Computed values

| crystal | symmetry | system | theory | remark | result |
|---|---|---|---|---|---|
| melt-quenched amorphous InGaZnO$_{4}$ (quench rate 3 K/ps) | - | 24 Ga atoms, defect-free, melt-quenched sample 7 | LAK on r²SCAN geometries | such values missed their lab check; a learned potential made the glass | mean abs(C_Q) of Ga-71 over all sites 16.0 MHz; mean absolute ⁷¹Ga quadrupolar coupling constant C_Q over the 17 sites coordinated by 4 O atoms 16.1 MHz; mean absolute ⁷¹Ga quadrupolar coupling constant C_Q over the 7 sites coordinated by 5 O atoms 15.5 MHz |
| Co$_{2}$ZrSi$_{2}$ | I4/mmm, tetragonal | - | r²SCAN + Boltzmann transport with electron-phonon scattering | this method missed its lab check | phonon-limited electrical resistivity along a at 295 K 17.4 μΩ cm; c-axis phonon-limited resistivity at 295 K 7.42 μΩ cm; resistivity due to phonon scattering at T = 295 K (1/σ$_{avg}$, with σ averaged over directions) 12.0 μΩ cm; EMFP at 295 K (ρλ product / phonon-limited resistivity) 10.3 nm |